First-principles data

| Crystal | Space group | Case | Theory | Remark | Formation energy [eV] |
|---|---|---|---|---|---|
| La2Rh4AuAs3 | P-4m2 | neutral Rh vacancy (site 2 of 3), 30-atom supercell, referenced to the pure elements | r²SCAN+SOC | doubtful: it includes the strain energy of another functional's geometry | 1.24 |
| ZrTiNb2N4 | P3m1 | neutral Ti-on-Zr antisite, 32-atom cell, from the pure elements | GGA-PBEsol | - | -0.02 |
| Al2GaB3N6 | P31m | neutral antisite Ga on the Al sublattice, 36-atom supercell, referenced to the pure elements | GGA-PBEsol | - | 1.92 |
| NbTi3O8 | Pmm2 | neutral Ti vacancy (site 2 of 3), 24-atom supercell, referenced to the pure elements | MACE-MPA-0 (machine-learned potential) | - | 9.74 |
| Zr6C3O2 | C2/m | neutral O vacancy, 33-atom supercell, referenced to the pure elements | SevenNet-0 (machine-learned potential) | - | 4.99 |
| Ga5Al7 | C2/m | neutral Ga vacancy (next to 10 Al and 2 Ga), Al-rich limit, 36-atom supercell | PET-OMAD-S (machine-learned potential) | - | 0.54 |
| Cs2BrClF2 | I4mm | neutral Cl vacancy, 30-atom supercell, referenced to the pure elements | r²SCAN | - | 1.31 |
| Zr2V3W | R-3m | neutral vanadium vacancy, 24-atom supercell, referenced to the pure elements | PET-MAD-S 1.6 (machine-learned potential) | - | 2.81 |
| AgAuAl2O4 | P-6m2 | neutral antisite Ag on the Al sublattice, 32-atom supercell, referenced to the pure elements | SOGGA | - | 8.56 |
| Sc4NiCu3 | P4/mmm | neutral Sc vacancy (8-fold site), 32-atom supercell, referenced to the pure elements | HSE | doubtful: it includes the strain energy of another functional's geometry | 2.58 |
| Nb2Pd9Sb | P4/mmm | neutral C interstitial, 24-atom cell, from the pure elements | GGA-PBEsol | - | 1.68 |
| CaPtP | P213 | neutral O in an interstitial position, 24-atom supercell, referenced to the pure elements | BLYP | doubtful: it includes the strain energy of another functional's geometry | -2.69 |
| Y3Sc2In2N7 | R3m | neutral antisite In on the Sc sublattice (site 1 of 2), 42-atom supercell, referenced to the pure elements | PET-OMat-S (machine-learned potential) | - | 4.28 |
| K2TlCl3 | Immm | neutral antisite Tl on the K sublattice, 30-atom supercell, referenced to the pure elements | HSE | - | 2.03 |
| Sc8PdCu2 | C2/m | neutral Cu vacancy, 33-atom supercell, referenced to the pure elements | PET-OMat-S (machine-learned potential) | - | 1.30 |
| Bi2InSe4Cl | C2/m | neutral Se vacancy (next to 2 Bi and 1 In), 24-atom supercell, referenced to the pure elements | r²SCAN | doubtful: it relaxed to a cell whose proportions differ from the given one's by over 8% | 2.04 |
| VNiGa | I4mm | neutral antisite vanadium on the Ni sublattice, 27-atom supercell, referenced to the pure elements | LDA | doubtful: it includes the strain energy of another functional's geometry | 0.94 |
| WMo5C3 | Cm | neutral W vacancy, 36-atom supercell, referenced to the pure elements | HSE | doubtful: it includes the strain energy of another functional's geometry | 2.42 |
| CsKCd2Sb2 | P-3m1 | neutral Sb vacancy, 24-atom supercell, referenced to the pure elements | r²SCAN | - | 2.57 |
| AgInSe2O8 | C2/m | neutral native Se interstitial, 36-atom supercell, referenced to the pure elements | r²SCAN+rVV10 | - | 1.50 |
| VRuCoSi3 | R3m | neutral native vanadium interstitial, 24-atom supercell, referenced to the pure elements | GGA-PBEsol | doubtful: a reported test of magnetic order or of stability may not show what is said of it | -1.88 |
| Sr2Pt2GaAl | C2/c | neutral native Al interstitial, 24-atom supercell, referenced to the pure elements | GGA-PBEsol | - | 1.58 |
| La2Ni3GaGe4 | P-4m2 | neutral antisite Ge on the Ni sublattice (4-fold site), 30-atom supercell, referenced to the pure elements | GAM | doubtful: it includes the strain energy of another functional's geometry | 0.66 |
| La2Cu3Ge | Fmmm | neutral Ge vacancy, 36-atom supercell, referenced to the pure elements | GGA-PBEsol | - | 2.12 |